Pd8In2Se (Immm) by r2SCAN meta-GGA → distance between the nearest palladium and selenium atoms 2.42 angstrom, distance between the nearest palladium and indium atoms 2.75 angstrom, distance between nearest palladium atoms 2.77 angstrom
triclinic C16H2Br2F10N4 (P-1, #2) by r²SCAN+rVV10 → distance between the nearest carbon and hydrogen atoms 1.08 angstrom, distance between the nearest carbon and fluorine atoms 1.33 angstrom, distance between the nearest carbon and nitrogen atoms 1.33 angstrom, distance between nearest carbon atoms 1.36 angstrom, distance between the nearest carbon and bromine atoms 1.87 angstrom
hexagonal Hf3IrAu2Al3 (P-62m, #189) by r2SCAN meta-GGA → distance between the nearest gold and aluminum atoms 2.60 angstrom, distance between the nearest iridium and aluminum atoms 2.61 angstrom, distance between the nearest hafnium and iridium atoms 2.75 angstrom
Y5Rh4In (P4/mmm) by r2SCAN meta-GGA → distance between the nearest yttrium and rhodium atoms 2.94 angstrom, distance between the nearest yttrium and indium atoms 3.33 angstrom
Ba2Sr6MnTi7O24 (Cmm2) by r²SCAN+U → distance between the nearest manganese and oxygen atoms 1.91 angstrom, distance between the nearest titanium and oxygen atoms 1.91 angstrom, distance between the nearest strontium and oxygen atoms 2.71 angstrom, distance between the nearest barium and oxygen atoms 2.76 angstrom
orthorhombic CaZnAl (Pnma, #62) by r2SCAN meta-GGA → distance between the nearest zinc and aluminum atoms 2.62 angstrom, distance between the nearest calcium and zinc atoms 3.11 angstrom
orthorhombic La3Cu3In (Cmcm, #63) by r2SCAN meta-GGA → distance between nearest copper atoms 2.54 angstrom, distance between the nearest copper and indium atoms 2.80 angstrom, distance between the nearest lanthanum and copper atoms 3.06 angstrom
cubic YMgHg2 (Fm-3m, #225) by r2SCAN meta-GGA → distance between the nearest magnesium and mercury atoms 3.09 angstrom, distance between the nearest yttrium and mercury atoms 3.09 angstrom
rhombohedral LaPtCu2 (R3m, #160) by r2SCAN meta-GGA → distance between nearest copper atoms 2.50 angstrom, distance between the nearest platinum and copper atoms 2.55 angstrom, distance between the nearest lanthanum and copper atoms 2.93 angstrom
tetragonal W3Mo4Cr (P4/mmm, #123) by r2SCAN meta-GGA → distance between the nearest molybdenum and chromium atoms 2.66 angstrom, distance between the nearest tungsten and molybdenum atoms 2.72 angstrom
Tl5USe5 (C2/m) by r²SCAN+rVV10 → distance between the nearest uranium and selenium atoms 2.69 angstrom, distance between the nearest thallium and selenium atoms 3.07 angstrom
tetragonal Y2Ru3IrGe4 (P-4m2, #115) by r2SCAN meta-GGA → distance between the nearest ruthenium and germanium atoms 2.42 angstrom, distance between the nearest iridium and germanium atoms 2.44 angstrom, distance between the nearest yttrium and ruthenium atoms 3.23 angstrom
RbLi2SbS4 (I-42m) by r²SCAN+rVV10 → distance between the nearest antimony and sulfur atoms 2.34 angstrom, distance between the nearest lithium and sulfur atoms 2.57 angstrom, distance between the nearest rubidium and sulfur atoms 3.21 angstrom
hexagonal ZrMnP (P-62m, #189) by r2SCAN meta-GGA → distance between the nearest manganese and phosphorus atoms 2.43 angstrom, distance between the nearest zirconium and phosphorus atoms 2.69 angstrom
tetragonal Ni5Ir3 (P4/mmm, #123) by r2SCAN meta-GGA → distance between nearest nickel atoms 2.44 angstrom, distance between the nearest nickel and iridium atoms 2.58 angstrom, distance between nearest iridium atoms 2.66 angstrom
Y3Rh2Cu (P-3m1) by r2SCAN meta-GGA → distance between the nearest yttrium and rhodium atoms 2.95 angstrom, distance between the nearest yttrium and copper atoms 2.97 angstrom
MgFe4(PO4)4 (P-1) by r²SCAN+U → distance between the nearest phosphorus and oxygen atoms 1.50 angstrom, distance between the nearest iron and oxygen atoms 1.91 angstrom, distance between the nearest magnesium and oxygen atoms 2.06 angstrom
monoclinic MnFeV4O12 (C2, #5) by r²SCAN+U → distance between the nearest vanadium and oxygen atoms 1.65 angstrom, distance between the nearest iron and oxygen atoms 2.06 angstrom, distance between the nearest manganese and oxygen atoms 2.08 angstrom
orthorhombic NaCaTaO4 (Cmcm, #63) by r2SCAN meta-GGA → distance between the nearest tantalum and oxygen atoms 1.83 angstrom, distance between the nearest sodium and oxygen atoms 2.24 angstrom, distance between the nearest calcium and oxygen atoms 2.31 angstrom
trigonal lead ferrocyanide (P-3, #147) by r²SCAN+rVV10 → distance between the nearest carbon and nitrogen atoms 1.17 angstrom, distance between the nearest iron and carbon atoms 1.87 angstrom, distance between the nearest lead and nitrogen atoms 2.43 angstrom
orthorhombic Rb2NiFeS4 (Fddd, #70) by r²SCAN+rVV10 → distance between the nearest nickel and sulfur atoms 2.19 angstrom, distance between the nearest iron and sulfur atoms 2.20 angstrom, distance between the nearest rubidium and sulfur atoms 3.42 angstrom
orthorhombic GdYAg2Se4 (Cmm2, #35) by r2SCAN meta-GGA → distance between the nearest silver and selenium atoms 2.72 angstrom, distance between the nearest yttrium and selenium atoms 2.86 angstrom, distance between the nearest gadolinium and selenium atoms 2.88 angstrom
tetragonal LaMg4Zn2 (P4_2/mnm, #136) by r2SCAN meta-GGA → distance between the nearest magnesium and zinc atoms 2.74 angstrom, distance between the nearest lanthanum and zinc atoms 3.38 angstrom
cubic Cu3Bi (Pm-3m, #221) by r2SCAN meta-GGA → distance between the nearest copper and bismuth atoms 2.81 angstrom, distance between nearest copper atoms 2.81 angstrom
hexagonal DyPtAs (P6_3/mmc, #194) by r2SCAN meta-GGA → distance between the nearest platinum and arsenic atoms 2.48 angstrom, distance between the nearest dysprosium and platinum atoms 3.02 angstrom, distance between the nearest dysprosium and arsenic atoms 3.04 angstrom
Ni5SiBi (P4/mmm) by r2SCAN meta-GGA → distance between the nearest nickel and silicon atoms 2.28 angstrom, distance between the nearest nickel and bismuth atoms 2.66 angstrom
CaPbGeBr6 (P-31c) by r²SCAN+rVV10 → distance between the nearest germanium and bromine atoms 2.79 angstrom, distance between the nearest calcium and bromine atoms 2.88 angstrom, distance between the nearest lead and bromine atoms 3.02 angstrom
hexagonal SrFe2Al9 (P6/mmm, #191) by r2SCAN meta-GGA → distance between the nearest iron and aluminum atoms 2.30 angstrom, distance between the nearest strontium and aluminum atoms 3.54 angstrom
orthorhombic CaCoTe2O8 (Cmmm, #65) by r²SCAN+U → distance between the nearest tellurium and oxygen atoms 1.85 angstrom, distance between the nearest cobalt and oxygen atoms 2.07 angstrom, distance between the nearest calcium and oxygen atoms 2.20 angstrom
tetragonal Hf2Fe2RhIrAl2 (P-4m2, #115) by r2SCAN meta-GGA → distance between the nearest iron and aluminum atoms 2.65 angstrom, distance between the nearest hafnium and iron atoms 2.65 angstrom, distance between the nearest hafnium and rhodium atoms 2.65 angstrom, distance between the nearest iridium and aluminum atoms 2.65 angstrom
orthorhombic KBeTiS3 (Cmcm, #63) by r2SCAN meta-GGA → distance between the nearest beryllium and sulfur atoms 2.09 angstrom, distance between the nearest titanium and sulfur atoms 2.49 angstrom, distance between the nearest potassium and sulfur atoms 3.18 angstrom
orthorhombic Mg2Pt5Sb (Pbam, #55) by r2SCAN meta-GGA → distance between the nearest magnesium and platinum atoms 2.69 angstrom, distance between the nearest platinum and antimony atoms 2.71 angstrom